1. tetragonal ZrAuGe₂ in P4/mmm, tetragonal, neutral Zr-site vacancy, supercell of 32 atoms: r2SCAN density of states within about 0.4 eV of the Fermi level 0.463 states/eV per atom
2. rhombohedral Ti₄WC₄N in R3̄m, rhombohedral, neutral W-site vacancy, supercell of 40 atoms: r2SCAN density of states within about 0.4 eV of the Fermi level 0.253 states/eV per atom
3. tetragonal NbPd₁₂Al₃ in P4/mmm, tetragonal: HSE12s density of states within about 0.4 eV of the Fermi level 0.328 states/eV per atom
4. orthorhombic YbNi₂AsP in Fmm2, orthorhombic: r2SCAN (remark: doubtful: the average over energy may be far from the value at the Fermi level itself, and can even change the other way) density of states within about 0.4 eV of the Fermi level 1.917 states/eV per atom
5. tetragonal Sr₂ScPd₇P₃ in I4̄m2, tetragonal, Ba on the Sr site, 1 of 4 replaced: PBEsol density of states within about 0.4 eV of the Fermi level 0.420 states/eV per atom
6. tetragonal SrRu₂P₂ in I4/mmm, tetragonal: HSE06 density of states within about 0.4 eV of the Fermi level 0.236 states/eV per atom
7. B20 NiSi in P213, Ga substituting for Si, 6.25% Ga: LAK density of states within about 0.4 eV of the Fermi level 0.304 states/eV per atom
8. triclinic GeSi₁₂C₃ in P1, triclinic, neutral Si-site vacancy (site 9 of 12), supercell of 32 atoms: r2SCAN density of states within about 0.4 eV of the Fermi level 0.161 states/eV per atom
9. D019 WCo₃ in P6₃/mmc, hexagonal: optB88-vdW density of states within about 0.4 eV of the Fermi level 0.832 states/eV per atom, spin polarisation near the Fermi level -4.32 %, largest spin moment on one atom 0.305 μB
10. orthorhombic Sr₂FeO₃ in Immm, orthorhombic: TM density of states within about 0.4 eV of the Fermi level 0.321 states/eV per atom, spin polarisation near the Fermi level -57.57 %, largest spin moment on one atom 2.654 μB [experimental value: Sr2FeO3 (phase not stated): ordered moment 3.1 μB (for Fe)]
11. triclinic BaAg₂Bi₂ in P1̄, triclinic, Zn on the Ag site (6-fold site), 1 of 12 replaced: r2SCAN density of states within about 0.4 eV of the Fermi level 0.269 states/eV per atom
12. cubic Nb₃In in Pm3̄n, cubic, Bi on the Nb site, 1 of 24 replaced: PBEsol density of states within about 0.4 eV of the Fermi level 1.053 states/eV per atom